Simulation summary

Formula; System; Functional; Remark; Initial-state chemical shift of the O 1s binding energy from its mean in the defect-free film [eV]; O 1s binding energy shift in the initial-state approximation, relative to the same atom without the defect [eV]
amorphous Ga-Zn-O with Ga:Zn = 5:1; "O atom (bonded to 3 Ga; 2.36 Å from the defect) at interstitial H (charge -1; as a hydroxyl; nearest metals Ga at 2.4 Å, Ga at 2.6 Å, Ga at 2.7 Å, Zn at 3.0 Å and Ga at 3.2 Å)"; r²SCAN; "not checked against measurements; a learned potential made the glass; metals trap two of the electrons; without the cell's charged background, about 0.2 eV higher per unit of positive charge; with the core hole its sign may differ"; -0.59; -0.46
amorphous In-Ga-O with In:Ga = 2:1; "O atom (bonded to 4 In; 2.86 Å from the defect) at an O vacancy holding one H (charge +1; as H on metal; the missing O was bonded to 4 In; nearest metals In at 2.2 Å, In at 2.2 Å, In at 2.4 Å, In at 2.6 Å and In at 3.6 Å)"; r²SCAN; "not checked against measurements; a learned potential made the glass; without the cell's charged background, about 0.2 eV higher per unit of positive charge; with the core hole its sign may differ"; 0.56; 0.23